Simulation summary

Task: estimate the r2SCAN+rVV10 result for an Si2=N• dangling bond near the Si$_{3}$N$_{4}$/polar Al$_{0.25}$Ga$_{0.75}$N interfaces (2.4 Å into the amorphous Si3N4 from interface 2, the N face, (000-1), of Al0.25Ga0.75N against Si3N4, total charge 0, reaction: N-H + H′2 → N-H′ + HH′) (remark: one path at one site in one model; an end point may not be fully relaxed; more than one step, with one saddle converged; not checked against measurements).
Answer: E$_{TS}$ − [E(neutral passivated site) + E(H$_{2}$, gas)] 1.42 eV

Q: What does RPBE give for near-interface Ge dangling bond (back bonds: 2 Ge, 1 O) in HfO$_{2}$ on Ge(001) (0.4 Å into the Ge from interface 2, the lower (001) face of Ge against HfO2, total charge 0, reaction: Ge-H + H′2 → Ge-H′ + HH′) (remark: one path at one site in one model; an end point may not be fully relaxed; more than one step, with one saddle converged; not checked against measurements)?
A: The E$_{TS}$ − [E(neutral passivated site) + E(H$_{2}$, gas)] is 1.43 eV.